Computed values

formula & symmetry & method & result \\
\hline
orthorhombic NSiZr3 & #63 & DFT-r2SCAN & unscreened plasma energy of free electrons 3.32 eV; least unscreened plasma energy over polarisations 2.32 eV; lowest plasmon 17.07 eV; sunlight absorbed by an opaque piece 47 %; daylight through a 10 nm film 29 %; width of hyperbolic range 0.00 eV \\
orthorhombic Ca2Cu5Pd5 & #47 & DFT-r2SCAN & unscreened plasma energy of free electrons 4.84 eV; least unscreened plasma energy over polarisations 4.51 eV; lowest plasmon 7.24 eV; plasmonic quality −ε1/ε2 at 633 nm 0.38; sunlight absorbed by an opaque piece 40 %; daylight through a 10 nm film 33 % \\
La2Ir4AuSn3 & P-4m2 & DFT-r2SCAN & unscreened plasma energy of free electrons 3.20 eV; least unscreened plasma energy over polarisations 2.03 eV; lowest plasmon 13.70 eV; plasmonic quality −ε1/ε2 at 633 nm 0.09; sunlight absorbed by an opaque piece 44 %; daylight through a 10 nm film 27 % \\
orthorhombic BiGa4 & #74 & DFT-r2SCAN & unscreened plasma energy of free electrons 7.31 eV; least unscreened plasma energy over polarisations 5.72 eV; lowest plasmon 13.78 eV; plasmonic quality −ε1/ε2 at 633 nm 1.2; sunlight absorbed by an opaque piece 16 %; daylight through a 10 nm film 8 % \\